r²SCAN linear response, mean field predicts that orthorhombic MnIBr (P2221) (transition: Néel) has a mean-field Néel temperature by linear response of 260 K.